At the DFT-r2SCAN level, Bi2SO5 [P1, No. 1] shows an orientationally averaged effective hole mass (harmonic average) of 0.973 m_e.
At the TASK level, Ga4Al3SbAs6 [R3m] shows an orientationally averaged effective hole mass (harmonic average) of 0.285 m_e.
According to DFT-r2SCAN, CO2 [R-3c, No. 167] (under 1 GPa) (remark: doubtful) has an orientationally averaged effective hole mass (harmonic average) of 4.523 m_e.
At the rSCAN level, LaFCl2 [R3m, No. 160] (uniaxial strain ∥ [1-100]: +1.5%) (remark: doubtful: the result may owe much to the strain of another method's geometry) shows an orientationally averaged effective hole mass (harmonic average) of 1.335 m_e.
According to DFT-r2SCAN, C2H6Hg [P2_1/c, No. 14] (remark: doubtful) has an orientationally averaged effective hole mass (harmonic average) of 2.135 m_e.
According to DFT-r2SCAN, AgBC4N4 [P-43m, No. 215] (under 3 GPa) (remark: doubtful) has an orientationally averaged effective hole mass (harmonic average) of 3.699 m_e.
At the DFT-r2SCAN level, Ga2Si2S7 [C2/m, No. 12] (remark: doubtful) shows an orientationally averaged effective hole mass (harmonic average) of 1.626 m_e.
According to DFT-HSE06, SnCr2CdO6 [R3, No. 146] has an orientationally averaged effective hole mass (harmonic average) of 3.597 m_e and a maximum local spin moment of 2.636 Bohr magnetons.
At the rev-vdW-DF2 level, As7PS12 [Pm, No. 6] (lattice fixed to that of Sb7PS12) shows an orientationally averaged effective hole mass (harmonic average) of 1.637 m_e.
According to DFT-r2SCAN, TaLaN2O [P4mm, No. 99] (remark: doubtful) has an orientationally averaged effective hole mass (harmonic average) of 0.973 m_e.
According to DFT (LDA), C12H4F4Cl2Se2 [P-1] (remark: doubtful) has an orientationally averaged effective hole mass (harmonic average) of 1.056 m_e.
At the GAM level, VFeAs2O8F2 [P-1, No. 2] (remark: doubtful) shows an orientationally averaged effective hole mass (harmonic average) of 1.936 m_e.